first intermediate in the aqueous cleavage of the Si-Si bond of SiH(OSiH3)(SiH3)-SiH3 (a cluster model of silicon's native oxide) by OH⁻, 3 further explicit waters, etchant at 1 mol/L, associative path; at this point: adduct; B3LYP-D4/C-PCM; Si-Si distance (bond to the leaving group): 2.358 Å
LaF$_3$(s) (P-3c1), etch reaction LaF3(s) + 3 Hacac(g) → La(acac)3(g) + 3 HF(g); rev-vdW-DF2//r²SCAN+rVV10 (remark: only r2SCAN+rVV10 has a lab check's verdict); overall reaction energy per atom removed: 3.49 eV
boron–vanadium neutral-atom pair in isolation, lowest-energy state found, separate α and β spatial orbitals; scalar-relativistic MP2 (remark: unlike r2SCAN's); net number of unpaired spins (1.2 Å apart): 0.00; net number of unpaired spins (1.3 Å apart): 0.00; net number of unpaired spins (1.4 Å apart): 0.00; net number of unpaired spins (1.5 Å apart): 0.00; net number of unpaired spins (1.6 Å apart): 0.00
W (Im-3m), Cr on W's site; GGA-PBEsol (remark: this method missed its lab check); relaxation volume: -3.8 Å³; slope of the formation energy with tensile biaxial strain in the (110) plane: 90 meV/%; slope of the formation energy with tensile strain under uniaxial stress along [100]: 34 meV/%
amorphous HfO$_2$ with 6.7 OH/nm², reaction O-H* + Hf(NMe2)4 → O-Hf(NMe2)3* + HNMe2 (Hf(NMe2)4 = tetrakis(dimethylamido)hafnium) at a full inhibitor layer of 1,3-dimethylimidazol-2-ylidene (bound by IMe + H* → C5H9N2*; 0.8 per nm²), A = 1.19 nm², P = 10 Pa; transition-state theory on HSE06-D3(BJ)//r²SCAN+rVV10 (remark: not checked against measurements; one patch of a glass that a learned potential made; with estimated vibrations); log10 of the reverse rate constant in s⁻¹ (250 °C): 3.1; Arrhenius activation energy of desorption of the gaseous product (250 °C): 0.84 eV; log10 of the rate constant of desorption of the gaseous product in s⁻¹ (250 °C): 11.1; log10 of the reaction probability per collision (250 °C): 0.0
zinc-blende AlAs (F$\bar{4}$3m, No. 216), Ba$_\text{Al}$ defect, each chemical potential set to the energy per atom of the pure element; HSE (remark: not converged with the cell's size; not checked against measurements); formation energy with Fermi level at valence band top (charge +1): 1.32 eV
In-Ga-Zn oxide (amorphous, 2:2:1 metal atomic ratio), O atom (bonded to 3 In and 1 Ga at 2.00 to 2.46 Å), defect-free, melt-quenched sample 2; LAK on r²SCAN geometries (remark: such values missed their lab check; a learned potential made the glass); quadrupole coupling C_Q of ¹⁷O: 2.82 MHz
TiSi$_2$(001) (Strukturbericht C54, clean surface), N atom (bonded to 3 C, and to Ti of the surface) of intact adsorbed NMe3, adsorbed at a surface density of 0.64 × 10¹⁴ per cm²; PBEsol ΔSCF on r²SCAN+rVV10 geometries (remark: not checked against measurements; the thin slab distorts; the surface is metastable, as it has a lower form); core-level N 1s binding-energy shift (relative to N bonded to 3 C in gaseous NMe3, after adding the adsorbate-free surface's work function): -0.25 eV
CH$_3$NH(ads) → CH$_3$N(ads) + H(ads) on CoSi(100) with mixed Co/Si termination; harmonic transition-state theory on RPBE//rev-vdW-DF2; log10 of the forward rate constant in s⁻¹ (200 °C): -1.3; log10 of the forward rate constant in s⁻¹ (300 °C): 1.2; log10 of the forward rate constant in s⁻¹ (400 °C): 3.0; log10 of the backward rate constant in s⁻¹ (300 °C, per site at unit coverages): 5.4
Y in place of Hf paired with a vacancy of O at the 180° domain wall on (100) in polar orthorhombic (Pca21) HfO2, with the tetragonal pattern kept and the polar layers in register, charge +1, defect at (0, 0, 0) and (0.25, -0.25, -0.25) of the non-polar parent's cell, 3-fold O site, one defect per 51 Å² of wall, wall moving with oxygen staying in its cation tetrahedron; HSE06 on r²SCAN+rVV10 geometries (remark: not checked against measurements; depends on the cell's width); barrier for the same area of wall without the defect: 0.337 eV
single water molecule incorporated molecularly or as two hydroxyl groups in melt-quenched amorphous InGaZnO$_4$ (270 K/ps), at a site beside a void where it rests at charge 0 as two hydroxyls, with O bonded to Ga at 1.88 Å, In at 2.14 Å, and O bonded to Ga at 1.90 Å, In at 2.24 Å, Fermi level at the conduction band minimum, against water vapour; HSE06 (relaxed in HSE06) (remark: a learned potential made the glass; not checked against measurements, and a related check on crystals missed; without dispersion; one site in one model; includes a lasting rearrangement of the glass); formation energy (charge 0): -1.23 eV
ionization of the monoanion [MoO$_2$Cl$_2$(OH)(H$_2$O)]⁻ to the dianion [MoO$_3$Cl$_2$(H$_2$O)]²⁻ and H⁺ in aqueous media; LC-ωPBE-D3(BJ)/SMD//B3LYP-D4 with no outer waters and a literature proton hydration energy (remark: the same calculation in ωB97M-V/SMD missed its lab check; the method's mean absolute error on like measurements is 4.1 log units); pKa at 25 °C: 9.1